(11-20) Bi2ZrHf3P2 surface (P3m1, #156), 9.5 Å film; r2SCAN; surface energy γ: 1.51 J/m²
Sc4CSb2 (I4/mmm, #139); HSE06; electronic density of states near the Fermi level (within about 0.4 eV): 0.644 states/eV per atom